When a Si dangling bond (backed by two Si and one Ge, a model of the Pb1 centre) with added F near the interface of SiO2 on biaxially strained Si0.5Ge0.5(001) (in-plane lattice constant of Si) (1.0 angstroms inside the Si0.5Ge0.5 from interface 1) is calculated with HSE06 (remark: one site in one model; the site was built around H, so may be tight; a lower structure may be missing; not checked against measurements), the E_b (>0 bound) vs. interstitial F at 8.4 Å in Si0.5Ge0.5, E_F = E_VBM(Si0.5Ge0.5) is 2.49 eV, the binding energy of F (positive for bound) referenced to the F interstitial 8.4 Å deep in Si0.5Ge0.5, E_F at midgap of Si0.5Ge0.5 is 2.84 eV and the ΔE_b (positive if bound) with respect to F_i 8.4 Å deep in the Si0.5Ge0.5, E_F = E_CBM(Si0.5Ge0.5) is 2.24 eV.